bare Mo(110) surface, surface Mo atom (bonded to 10 Mo, and to C of the adsorbate; 0.1 Å above the adsorbate-free surface's top heavy atom; one of 2 alike) beside intact adsorbed SiMe3(NHSiMe3), adsorbate coverage of 0.89 per nm² / r2SCAN on r2SCAN+rVV10 geometries / Bader charge of Mo (ground state) 0.06 e / Bader charge of Mo (with the core hole, counting its charge) -0.37 e